thermal ALD of TiAl on Al-terminated γ-TiAl(110) from Ti(CH3CH(CH3)O)4, then Al(N(CH3)2)3, then H2, doses: 10 Pa for 2 s then 100 Pa for 10 s then 100 Pa for 10 s, with 5 s purges
functional: a mean-field microkinetic model on optB88-vdW//rev-vdW-DF2 (worse than guessing on published processes)
remark: this model missed its lab check; the model has no sink for the precursor's carbon, so any that stays limits growth; saturation is unsure, as dense layers rebuild the surface; no growth of TiAl, with solid TiC favoured; that may be false, as this functional puts deposition too far uphill
net Al growth per cycle (100 °C): 0.00 atoms/nm²
net Ti growth per cycle (100 °C): 0.00 atoms/nm²

thermal ALD of Al3Sc on Al/Sc-terminated Al3Sc(111) from ScCp2Cl, then AlI3, then H2, doses: 10 Pa for 2 s then 100 Pa for 10 s then 100 Pa for 10 s, with 5 s purges
functional: a mean-field microkinetic model on rev-vdW-DF2 (worse than guessing on published processes)
remark: this model missed its lab check; the model has no sink for the precursor's carbon, so any that stays limits growth; no growth of Al3Sc, with solid C favoured; that may be false, as this functional puts deposition too far uphill; not yet steady
net Al growth per cycle (200 °C): -0.011 atoms/nm²
net Sc growth per cycle (200 °C): 0.00 atoms/nm²